Computed values

- wurtzite AlN (space group P63mc), Fe-on-Al substitution, charge +1, spin 2, about C3v symmetry, nucleus: Al with 4 N at 1.87 to 1.90 Å, 3.14 Å from the atom with the most spin, mean of 6 alike: HSE (remark: the sign means little, as η is near 1) e²qQ/h of ²⁷Al -2.60 MHz, η_Q 0.96